DFT results

gas-phase reaction Ti(NMe2)4 + H2 → TiH(NMe2)3 + HNMe2
functional: transition-state theory on r²SCAN-D4//PBE0-D3(BJ)
remark: not checked against measurements
log10 of the rate per molecule in s⁻¹ under 100 Pa of the co-reactant (200 °C): -8.4
log10 of the rate per molecule in s⁻¹ under 100 Pa of the co-reactant (300 °C): -6.3
log10 of the rate per molecule in s⁻¹ under 100 Pa of the co-reactant (400 °C): -4.9

gas-phase reaction InBr3 + H2S → InBr2(SH) + HBr
functional: transition-state theory on ωB97M(2)//PBE0-D3(BJ)
remark: not checked against measurements; the saddle lies below the separated products; the barrier from the reactants' complex may be much higher
log10 of the rate per molecule in s⁻¹ under 100 Pa of the co-reactant (200 °C): 0.2
log10 of the rate per molecule in s⁻¹ under 100 Pa of the co-reactant (300 °C): 0.7
log10 of the rate per molecule in s⁻¹ under 100 Pa of the co-reactant (400 °C): 1.0

gas-phase reaction Rh(thd)3 + H2 → RhH(thd)2 + Hthd, thd: 2,2,6,6-tetramethyl-3,5-heptanedionato
functional: transition-state theory on PBE0-D3(BJ)
remark: not checked against measurements; oxidative addition wasn't searched
log10 of the rate per molecule in s⁻¹ under 100 Pa of the co-reactant (200 °C): -12.6
log10 of the rate per molecule in s⁻¹ under 100 Pa of the co-reactant (300 °C): -9.6
log10 of the rate per molecule in s⁻¹ under 100 Pa of the co-reactant (400 °C): -7.4

gas-phase reaction Ni(EtCp)2 + HF → Ni(EtCp)F + EtCpH
functional: transition-state theory on ωB97M-V//PBE0-D3(BJ)
remark: not checked against measurements; the saddle lies below the separated products; the barrier from the reactants' complex may be much higher
log10 of the rate per molecule in s⁻¹ under 100 Pa of the co-reactant (200 °C): -3.5
log10 of the rate per molecule in s⁻¹ under 100 Pa of the co-reactant (300 °C): -2.4
log10 of the rate per molecule in s⁻¹ under 100 Pa of the co-reactant (400 °C): -1.7

gas-phase reaction MgMe2 + NH3 → MgMe(NH2) + CH4
functional: transition-state theory on r²SCAN-D4//PBE0-D3(BJ)
remark: not checked against measurements; the barrier from the reactants' complex may be much higher
log10 of the rate per molecule in s⁻¹ under 100 Pa of the co-reactant (200 °C): 3.9
log10 of the rate per molecule in s⁻¹ under 100 Pa of the co-reactant (300 °C): 3.8
log10 of the rate per molecule in s⁻¹ under 100 Pa of the co-reactant (400 °C): 3.8

the gas-phase reaction GaMe3 + H2S → GaMe2(SH) + CH4
functional: transition-state theory on ωB97M(2)//PBE0-D3(BJ)
remark: not checked against measurements; the barrier from the reactants' complex may be much higher
log10 of the rate per molecule in s⁻¹ under 100 Pa of the co-reactant (200 °C): -3.6
log10 of the rate per molecule in s⁻¹ under 100 Pa of the co-reactant (300 °C): -2.4
log10 of the rate per molecule in s⁻¹ under 100 Pa of the co-reactant (400 °C): -1.6

gas-phase reaction BCl3 + H2O → BCl2(OH) + HCl
functional: transition-state theory on r²SCAN-D4//PBE0-D3(BJ)
remark: not checked against measurements; the barrier from the reactants' complex may be much higher
log10 of the rate per molecule in s⁻¹ under 100 Pa of the co-reactant (200 °C): 0.0
log10 of the rate per molecule in s⁻¹ under 100 Pa of the co-reactant (300 °C): 0.6
log10 of the rate per molecule in s⁻¹ under 100 Pa of the co-reactant (400 °C): 1.0

gas-phase reaction NiI2 + H2 → NiHI + HI
functional: transition-state theory on r²SCAN-D4//PBE0-D3(BJ)
remark: not checked against measurements; the saddle lies below the separated products; oxidative addition wasn't searched
log10 of the rate per molecule in s⁻¹ under 100 Pa of the co-reactant (200 °C): -9.7
log10 of the rate per molecule in s⁻¹ under 100 Pa of the co-reactant (300 °C): -6.4
log10 of the rate per molecule in s⁻¹ under 100 Pa of the co-reactant (400 °C): -4.1

the gas-phase reaction SnBr4 + H2S → SnBr3(SH) + HBr
functional: transition-state theory on PBE0-D3(BJ)
remark: not checked against measurements; the barrier from the reactants' complex may be much higher
log10 of the rate per molecule in s⁻¹ under 100 Pa of the co-reactant (200 °C): -4.4
log10 of the rate per molecule in s⁻¹ under 100 Pa of the co-reactant (300 °C): -3.0
log10 of the rate per molecule in s⁻¹ under 100 Pa of the co-reactant (400 °C): -2.1

gas-phase reaction MoF5 + NH3 → MoF4(NH2) + HF
functional: transition-state theory on ωB97M-V//PBE0-D3(BJ)
remark: not checked against measurements; the reactants first form a complex; the barrier from the reactants' complex may be much higher
log10 of the rate per molecule in s⁻¹ under 100 Pa of the co-reactant (200 °C): 1.9
log10 of the rate per molecule in s⁻¹ under 100 Pa of the co-reactant (300 °C): 1.9
log10 of the rate per molecule in s⁻¹ under 100 Pa of the co-reactant (400 °C): 2.0

the gas-phase reaction Sr(C5Me5)2 + NH3 → Sr(C5Me5)(NH2) + C5Me5H
functional: transition-state theory on ωB97M(2)//PBE0-D3(BJ)
remark: not checked against measurements; the saddle lies below the separated products; the barrier from the reactants' complex may be much higher
log10 of the rate per molecule in s⁻¹ under 100 Pa of the co-reactant (200 °C): -4.9
log10 of the rate per molecule in s⁻¹ under 100 Pa of the co-reactant (300 °C): -3.6
log10 of the rate per molecule in s⁻¹ under 100 Pa of the co-reactant (400 °C): -2.7

gas-phase reaction TeF2 + H2O → TeF(OH) + HF
functional: transition-state theory on CCSD(T)//PBE0-D3(BJ)
remark: not checked against measurements; the barrier from the reactants' complex may be much higher
log10 of the rate per molecule in s⁻¹ under 100 Pa of the co-reactant (200 °C): -0.3
log10 of the rate per molecule in s⁻¹ under 100 Pa of the co-reactant (300 °C): 0.2
log10 of the rate per molecule in s⁻¹ under 100 Pa of the co-reactant (400 °C): 0.6